First-principles data

Ba15BiCu8W8O48 in Pm, no. 6 by r2SCAN+U (remark: the magnetic order is undecided) -> maximum local magnetic moment 0.67 Bohr magnetons, saturation magnetic polarisation Js 0.08 T, magnitude of the spin polarisation of the Fermi-level density of states 100 %, energy advantage of parallel spin alignment over the best alternative arrangement 0.0 meV per magnetic atom
Mg3RuW4O16 in P-1, no. 2 by r2SCAN+U -> maximum local magnetic moment 0.98 Bohr magnetons, saturation magnetic polarisation Js 0.00 T, energy advantage of parallel spin alignment over the best alternative arrangement -80 meV per magnetic atom
La3Ni4O12 in R-3c, no. 167 by r²SCAN -> maximum local magnetic moment 0.55 Bohr magnetons, saturation magnetic polarisation Js 0.05 T, magnitude of the spin polarisation of the Fermi-level density of states 100 %, energy advantage of parallel spin alignment over the best alternative arrangement 13 meV per magnetic atom
HfGa31Sb32 in P-43m, no. 215 by r2SCAN+rVV10 (remark: the magnetic order is undecided) -> maximum local magnetic moment 0.37 Bohr magnetons, saturation magnetic polarisation Js 0.01 T, energy advantage of parallel spin alignment over the best alternative arrangement 1 meV per magnetic atom